amorphous InGaZnO4, O atom (bonded to 1 In, 1 Ga and 1 Zn; to 2 In, 1 Ga and 1 Zn without the defect; 3.34 Å from the defect) at interstitial H (charge -1; as a hydroxyl; nearest metals In at 2.6 Å, Zn at 2.6 Å, Ga at 2.7 Å, In at 2.7 Å and In at 2.7 Å)
functional: r²SCAN
remark: such values missed their lab check; a learned potential made the glass; metals trap two of the electrons, and in HSE06 such forms are almost never as stable as charge +1
¹⁷O NMR quadrupolar coupling parameter C_Q: 4.30 MHz
asymmetry η_Q of the quadrupole coupling tensor: 0.25